First-principles data

At the r2SCAN level, Fr2In2(Te4O10)(TeO3)2 [P-1, triclinic] shows a nearest-neighbour bond length d(Te–O) of 1.86 angstrom, a nearest-neighbour bond length d(In–O) of 2.16 angstrom and a nearest-neighbour bond length d(Fr–O) of 3.07 angstrom. At the r2SCAN+U level, BaSrInWO6 [C2/c, monoclinic] shows a number of 5p electrons per barium atom in filled states of 5.9, a mean energy of the filled barium 5p states measured from the valence band edge of -12.52 eV, a number of 5s electrons per indium atom in filled states of 0.5, a mean energy of the filled indium 5s states measured from the valence band edge of -7.70 eV, a number of 5p electrons per indium atom in filled states of 0.7 and a mean energy of the filled indium 5p states measured from the valence band edge of -5.57 eV.